Crystal  Theory  Remark  Static dielectric constant
glassy Al20.6Si11.5Y4.9B4.1O41.1N17.6  DFT (r2SCAN)  a learned potential made the glass  8.47
amorphous Ti91Zr9 oxide  DFT (r2SCAN)  a learned potential made the glass  31.1
glassy SiN0.613 (density 2.305 g/cm³)  DFT (r2SCAN)  a learned potential made the glass  11.4
glassy silver-germanium-tellurium-selenium (7 at.% Ag, 26 at.% Ge, 22 at.% Te and 45 at.% Se)  DFT (r2SCAN)  a learned potential made the glass  15.4
glassy Si0.383C0.367N0.25:H (40 at.% H, density 2.489 g/cm³)  DFT (r2SCAN)  a learned potential made the glass  7.35
amorphous Si43C40O9H8 at 2.493 g/cm³  DFT (r2SCAN)  a learned potential made the glass  9.95
glassy Hf25Si13.5O30.8N30.8  DFT (r2SCAN)  a learned potential made the glass  18.5
glassy Hf-Ta-Zr-O (cation ratio Hf:Ta:Zr = 52:43:5)  DFT (r2SCAN)  a learned potential made the glass  19.4
glassy IZO (Zn:In = 80:20)  DFT (r2SCAN)  a learned potential made the glass  13.9
glassy (Al0.54B0.46)2O3  DFT (r2SCAN)  a learned potential made the glass  6.39
glassy Al-Ti-Zr-O (cation ratio Al:Ti:Zr = 70:18:12)  DFT (r2SCAN)  a learned potential made the glass  13.9
amorphous Si68B22Mg10 oxide  DFT (r2SCAN)  a learned potential made the glass  4.34
glassy germanium-selenium-sulfur (50 at.% Ge, 16 at.% Se and 34 at.% S)  DFT (r2SCAN)  a learned potential made the glass  17.3
glassy antimony-selenium (46 at.% Sb and 54 at.% Se)  DFT (r2SCAN)  a learned potential made the glass  28.4
glassy Zr-Ti-Bi-O (cation ratio Zr:Ti:Bi = 50:40:10)  DFT (r2SCAN)  a learned potential made the glass  26.2
glassy Si-Al-Y-O (cation ratio Si:Al:Y = 51:25:24)  DFT (r2SCAN)  a learned potential made the glass  7.71
glassy Si19Al12.9Y6.1O52.7N9.3  DFT (r2SCAN)  a learned potential made the glass  8.21
glassy B-Si-Al-O (cation ratio B:Si:Al = 40:40:20)  DFT (r2SCAN)  a learned potential made the glass  3.92
amorphous Si50Al25Y25 oxynitride with 35% N  DFT (r2SCAN)  a learned potential made the glass  10.6
glassy germanium-antimony-tellurium-sulfur (23 at.% Ge, 21 at.% Sb, 26 at.% Te and 30 at.% S)  DFT (r2SCAN)  a learned potential made the glass  25.0
glassy (Zr0.7Ti0.3)O2  DFT (r2SCAN)  a learned potential made the glass  25.9
glassy Si-B-P-O (cation ratio Si:B:P = 50:41:9)  DFT (r2SCAN)  a learned potential made the glass  3.72
glassy B22.9Y9.9Si8.2Al2.2O32.4N24.4  DFT (r2SCAN)  a learned potential made the glass  8.95
glassy SiC0.213N0.12 (density 2.227 g/cm³)  DFT (r2SCAN)  a learned potential made the glass  15.4
glassy indium-germanium-tellurium-selenium (11 at.% In, 23 at.% Ge, 39 at.% Te and 27 at.% Se)  DFT (r2SCAN)  a learned potential made the glass  21.0
glassy SiBC18 (density 3.424 g/cm³)  DFT (r2SCAN)  a learned potential made the glass  10.8
glassy La-Ta-Hf-Bi-O (cation ratio La:Ta:Hf:Bi = 50:19:17:14)  DFT (r2SCAN)  a learned potential made the glass  23.8
glassy Zr-Pb-Ti-O (cation ratio Zr:Pb:Ti = 50:25:25)  DFT (r2SCAN)  a learned potential made the glass  23.9
glassy boron-carbon-nitrogen (18 at.% B, 65 at.% C and 17 at.% N, density 3.217 g/cm³)  DFT (r2SCAN)  a learned potential made the glass  10.5
glassy La-Ta-Zr-O (cation ratio La:Ta:Zr = 50:42:8)  DFT (r2SCAN)  a learned potential made the glass  22.1
glassy Si-B-O (cation ratio Si:B = 58:42)  DFT (r2SCAN)  a learned potential made the glass  3.74
glassy silver-antimony-selenium (7 at.% Ag, 43 at.% Sb and 50 at.% Se)  DFT (r2SCAN)  a learned potential made the glass  26.9